Simulation summary

| Compound | Symmetry | Case | Method | Calculated smallest direct gap [eV] |
|---|---|---|---|---|
| BaCaBiBr | R-3m | (10-11) surface, 9.0 Å film | hybrid DFT (HSE06) | 2.137 |